Computed values

| Crystal | Space group | Case | Theory | Remark | Result |
|---|---|---|---|---|---|
| Zr2CS MAX phase | - | boron-on-carbon substitution, site fraction 1/8 | r²SCAN | doubtful: the average over energy may be far from the value at the Fermi level itself, and can even change the other way | density of states within about 0.4 eV of the Fermi level 0.193 states/eV per atom |
| YRe2GeC | Cmcm, No. 63 | - | PBEsol | - | formation energy -0.29 eV per atom |
| TlGa3Al4 | R-3m | - | MACE-MPA-0 (machine-learned potential) | - | volume 19.1 Å³ per atom |
| antifluorite Rh2P | - | neutral phosphorus vacancy, simulation box of 24 atoms | LDA | - | density of states within about 0.4 eV of the Fermi level 0.629 states/eV per atom |
| Sc2PCl3 | P4/mmm, No. 123 | sulfur-on-phosphorus substitution, site fraction 1/4 | PBE | - | lattice constant a 5.218 Å; lattice constant c 5.002 Å; mean distance from the doped site to its 4 nearest neighbours 2.666 Å; change in volume per atom -0.375 % |
| Mg2CdZnO4 | P3m1 | (11-20) surface, 6.6 Å film | PBE | - | ionization potential 5.71 eV |
| Hf3TiC4 (11-20) | R-3m, No. 166 | 6.4 Å thick film | LDA | - | mean distance to the nearest neighbour 2.091 Å; distance between the film's outermost nuclei 4.660 Å; shortest distance between two atoms 2.009 Å |
| HgZnSeTe | R3m | - | Stillinger-Weber (force field) | - | bulk modulus 56 GPa |
| LaPt2GeSi | P4/nmm, No. 129 | - | MACE-MPA-0 (machine-learned potential) | - | formation energy -1.05 eV per atom |
| Al3As2P | Cmc21 | - | SevenNet-l3i5 (machine-learned potential) | - | bulk modulus 74 GPa |
| PI3 | R-3, No. 148 | - | LDA | - | hole mass (harmonic mean over directions) 1.006 m_e; shear modulus (Hill average) 16.85 GPa; Young's modulus (Hill average) 42.50 GPa; elastic constant C11 59.89 GPa; elastic constant C12 16.45 GPa; elastic constant C13 17.00 GPa |
| Ga3Al5As8 | P3m1, No. 156 | - | rSCAN | - | theoretical widest gap near the Fermi level 1.262 eV; theoretical gap between filled and empty levels 1.262 eV |
| Co4Sb3AsS4 | R3 | - | PBEsol | - | formation energy -0.48 eV per atom |
| LaYAl2O6 | Imm2, No. 44 | neutral oxygen vacancy (site 2 of 3), simulation box of 60 atoms | r²SCAN | - | theoretical widest gap near the Fermi level 2.786 eV; theoretical gap between filled and empty levels 1.887 eV |
| In2TeS | - | two-dimensional structure | LAK | doubtful | ionization potential 5.82 eV |
| monoclinic InGaO3 (100) | C2/m, No. 12 | 12.9 Å thick film | HSE06@PBE | - | electron affinity 4.78 eV |
| Na2CoFeF6 (110) | C2/m, No. 12 | 8.9 Å thick film | PBE | - | surface energy 0.47 J/m² |
| cubic BaZrO3 | Pm-3m | Rb substituting for Ba, 1 in 8 | RPBE | doubtful: it includes the strain energy of another functional's geometry | substitution energy 4.25 eV |
| KNaLa2Sn4O12 | Pmm2, No. 25 | - | PW91 | doubtful | hole mass (harmonic mean over directions) 1.918 m_e |
| LaCuSbO | P4/nmm | (100) surface, 6.1 Å film | r²SCAN | doubtful: it includes the strain energy of another functional's geometry | surface energy 0.72 J/m² |
| CaSnO3 (001) | Pnma, No. 62 | 5.6 Å thick film | LDA | - | electron affinity 3.62 eV |
| InGaAlAs3 | Imm2, No. 44 | - | PBEsol | - | volume 24.5 Å³ per atom |
| zinc blende AlAs (110) | F-43m, No. 216 | 8.1 Å thick film | r²SCAN+rVV10 | doubtful: it includes the strain energy of another functional's geometry | surface energy 0.96 J/m² |
| Tl2ZnGeSe4 (100) | I-42m, No. 121 | 4.0 Å thick film | PBEsol | - | electron affinity 4.63 eV |